First-principles data

formula & system & method & remark & net Bader charge of the oxygen atom in the ground state [e] & QTAIM charge of O in the presence of the core hole, including the hole's charge [e] \\
\hline
dried amorphous SiO2, with strained, exposed Si and 1.4 free OH per nm² & surface O atom (bonded to 3 Si; 3.7 Å below the adsorbate-free surface's top heavy atom) beside reacted SiPh(OMe)3 (split into C8H11O2Si (on O) and CH3O (on Si)), coverage 0.69 per nm² & r2SCAN on r2SCAN+rVV10 geometries & one small patch, and a learned potential made the glass; the surface is metastable, as it has a lower form; other products may be lower & -1.66 & -0.98 \\